When an O atom (bonded to 3 Ga; 2.86 Å from the defect) at an O vacancy holding one H (charge -1; as H on metal; the missing O was bonded to 3 Ga; nearest metals Ga at 1.4 Å, Ga at 1.5 Å, Ga at 2.6 Å, Ga at 2.8 Å and Ga at 3.4 Å) in amorphous Ga2O3 is calculated with HSE06 on r2SCAN geometries (remark: such values missed their lab check; a learned potential made the glass; the structure isn't a minimum in HSE06; metals trap two of the electrons), the ¹⁷O quadrupole coupling constant (C_Q) is 4.41 MHz.
We ran r2SCAN on an O atom (bonded to 3 In and 1 Ga; 3.21 Å from the defect) at an O vacancy (charge +2; the missing O was bonded to 3 In; nearest metals In at 2.2 Å, In at 2.3 Å, In at 2.5 Å, In at 3.4 Å and In at 3.4 Å) in amorphous In-Ga mixed oxide with a molar In-to-Ga ratio of 2:1 (remark: such values missed their lab check; a learned potential made the glass) and found that its ¹⁷O quadrupole coupling constant (C_Q) is 2.03 MHz and its asymmetry η$_{Q}$ of the quadrupole coupling tensor is 0.66.
We ran r2SCAN on an O atom (bonded to 3 Zn; 2.80 Å from the defect) at an O vacancy holding one H (charge -1; as H on metal; the missing O was bonded to 1 Ga and 3 Zn; nearest metals Zn at 1.5 Å, Ga at 1.7 Å, Zn at 2.0 Å, Zn at 2.3 Å and Ga at 3.4 Å) in a-In–Ga–Zn–O with cation ratio In:Ga:Zn = 1:3:6 (remark: such values missed their lab check; a learned potential made the glass; metals trap two of the electrons, and in HSE06 such forms are almost never as stable as charge +1) and found that its ¹⁷O quadrupole coupling constant (C_Q) is 4.39 MHz and its asymmetry η$_{Q}$ of the quadrupole coupling tensor is 0.08.
When an O atom (bonded to 2 In and 2 Zn; 3.35 Å from the defect) at interstitial H (charge +1; as a hydroxyl; nearest metals Zn at 2.4 Å, Zn at 2.4 Å, In at 2.6 Å, Ga at 2.7 Å and In at 2.9 Å) in amorphous In-Ga-Zn oxide (In:Ga:Zn = 5:1:6) is calculated with HSE06 on r2SCAN geometries (remark: such values missed their lab check; a learned potential made the glass), the ¹⁷O quadrupole coupling constant (C_Q) is 3.17 MHz.
We ran r2SCAN with semicore states on an O atom (bonded to 3 In and 1 Zn at 1.89 to 2.53 Å) in amorphous In-Zn oxide (In:Zn = 2:1) (defect-free, quenched sample 7) (remark: such values missed their lab check; a learned potential made the glass) and found that its ¹⁷O quadrupole coupling constant (C_Q) is -2.02 MHz.
When an O atom (neighbours Ga at 1.81 Å (which has 4 O), Ga at 1.89 Å (5 O), Ga at 2.00 Å (4 O); 2.4 Å from the defect) at an O vacancy with one H 4.1 Å away (charge +1; as H on metal; the missing O was bonded to 3 Ga; the metals nearest to the vacant site are Ga at 2.2 Å, Ga at 2.6 Å, Ga at 2.9 Å, Ga at 3.1 Å and Ga at 3.1 Å) in amorphous In-Ga mixed oxide with a molar In-to-Ga ratio of 1:5 is calculated with r2SCAN (remark: such values missed their lab check; a learned potential made the glass), the ¹⁷O quadrupole coupling constant (C_Q) is 3.87 MHz and the asymmetry η$_{Q}$ of the quadrupole coupling tensor is 0.73.
When an O atom (bonded to 1 In and 3 Ga; 2.96 Å from the defect) at interstitial H (charge -1; as H on metal; nearest metals In at 1.7 Å, Ga at 1.8 Å, Ga at 2.5 Å, Zn at 3.1 Å and Ga at 3.4 Å) in a-In–Ga–Zn–O with cation ratio In:Ga:Zn = 1:2:1 is calculated with HSE06 on r2SCAN geometries (remark: such values missed their lab check; a learned potential made the glass; usually not the lowest form at this charge; includes a lasting rearrangement of the glass), the ¹⁷O quadrupole coupling constant (C_Q) is -2.31 MHz.
We ran r2SCAN on an O atom (bonded to 4 Zn; 3.03 Å from the defect) at two interstitial H from a split H2 (charge 0; as one H on metal and a hydroxyl; the metals nearest to either H are Zn at 1.6 Å, Zn at 2.4 Å, Zn at 2.4 Å, Zn at 2.5 Å and In at 2.6 Å) in amorphous In-Zn mixed oxide with a molar In-to-Zn ratio of 1:2 (remark: such values missed their lab check; a learned potential made the glass) and found that its ¹⁷O quadrupole coupling constant (C_Q) is 2.24 MHz and its asymmetry η$_{Q}$ of the quadrupole coupling tensor is 0.44.
When an O atom (bonded to 2 In, 1 Ga and 1 Zn; 2.73 Å from the defect) at an O vacancy holding one H (charge +1; as H on metal; the missing O was bonded to 2 In and 2 Zn; nearest metals Zn at 2.0 Å, In at 2.1 Å, In at 2.4 Å, Zn at 2.5 Å and Zn at 3.5 Å) in a-In–Ga–Zn–O with cation ratio In:Ga:Zn = 2:1:3 is calculated with LAK on r2SCAN geometries (remark: such values missed their lab check; a learned potential made the glass), the ¹⁷O quadrupole coupling constant (C_Q) is -1.95 MHz.
We ran r2SCAN on an O atom (bonded to 4 Zn; 3.42 Å from the defect) at an O vacancy holding two H (charge 0; as two H on metals; the missing O was bonded to 1 Ga and 3 Zn; nearest metals Ga at 1.8 Å, Zn at 2.0 Å, Zn at 2.7 Å, Zn at 2.8 Å and Zn at 3.1 Å) in amorphous Ga-Zn mixed oxide with a molar Ga-to-Zn ratio of 1:5 (remark: such values missed their lab check; a learned potential made the glass) and found that its ¹⁷O quadrupole coupling constant (C_Q) is -1.43 MHz and its asymmetry η$_{Q}$ of the quadrupole coupling tensor is 0.87.
We ran LAK on r2SCAN geometries on an O atom (bonded to 1 In, 2 Ga and 1 Zn; 3.43 Å from the defect) at an O vacancy (charge 0; the missing O was bonded to 2 In and 2 Ga; nearest metals Ga at 1.6 Å, In at 2.0 Å, In at 2.2 Å, Ga at 2.2 Å and Zn at 3.5 Å) in a-In–Ga–Zn–O with cation ratio In:Ga:Zn = 2:3:1 (remark: such values missed their lab check; a learned potential made the glass) and found that its ¹⁷O quadrupole coupling constant (C_Q) is -2.69 MHz.
When an O atom (bonded to 2 In and 1 Ga; 2.58 Å from the defect) at an O vacancy holding one H (charge -1; as H on metal; the missing O was bonded to 2 Ga and 1 Zn; nearest metals Ga at 1.6 Å, Zn at 1.7 Å, Ga at 1.9 Å, Ga at 2.9 Å and Zn at 3.4 Å) in a-In–Ga–Zn–O with cation ratio In:Ga:Zn = 1:3:2 is calculated with HSE06 on r2SCAN geometries (remark: such values missed their lab check; a learned potential made the glass; it may ionize in a larger cell; metals trap two of the electrons, and in HSE06 such forms are almost never as stable as charge +1), the ¹⁷O quadrupole coupling constant (C_Q) is 4.43 MHz.
We ran r2SCAN on an O atom (bonded to 2 In and 2 Ga; 2.50 Å from the defect) at an O vacancy with one H 2.8 Å away (charge -1; as H on metal; the missing O was bonded to 3 In and 1 Ga; the metals nearest to the vacant site are Ga at 1.4 Å, In at 2.0 Å, In at 2.5 Å, In at 3.6 Å and Ga at 3.9 Å) in a-In–Ga–Zn–O with cation ratio In:Ga:Zn = 3:1:1 (remark: such values missed their lab check; a learned potential made the glass; metals trap two of the electrons, and in HSE06 such forms are almost never as stable as charge +1) and found that its ¹⁷O quadrupole coupling constant (C_Q) is 2.31 MHz and its asymmetry η$_{Q}$ of the quadrupole coupling tensor is 0.47.
When an O atom (bonded to 2 Ga and 1 Zn; to 2 Ga and 2 Zn without the defect; 3.34 Å from the defect) at an O vacancy with one H 2.2 Å away (charge -1; as H on metal; the missing O was bonded to 1 In and 3 Zn; the metals nearest to the vacant site are Zn at 1.5 Å, In at 1.9 Å, Zn at 2.4 Å, Zn at 2.5 Å and Zn at 3.7 Å) in a-In–Ga–Zn–O with cation ratio In:Ga:Zn = 2:1:2 is calculated with HSE06 on r2SCAN geometries (remark: such values missed their lab check; a learned potential made the glass; metals trap two of the electrons, and in HSE06 such forms are almost never as stable as charge +1; the sign means little, as η is near 1), the ¹⁷O quadrupole coupling constant (C_Q) is -3.78 MHz.
When an O atom (bonded to 2 In and 1 Zn; 3.05 Å from the defect) at an O vacancy (charge +2; the missing O was bonded to 4 In; nearest metals In at 2.3 Å, In at 2.5 Å, In at 2.6 Å, Zn at 3.2 Å and In at 3.4 Å) in a-In–Ga–Zn–O with cation ratio In:Ga:Zn = 4:2:3 is calculated with HSE06 on r2SCAN geometries (remark: such values missed their lab check; a learned potential made the glass), the ¹⁷O quadrupole coupling constant (C_Q) is -4.49 MHz.
We ran r2SCAN with semicore states on an O atom (bonded to 4 Zn at 1.94 to 2.03 Å) in amorphous In-Zn mixed oxide with a molar In-to-Zn ratio of 1:5 (quenched, defect-free, sample ID 4) (remark: such values missed their lab check; a learned potential made the glass) and found that its ¹⁷O quadrupole coupling constant (C_Q) is -2.06 MHz.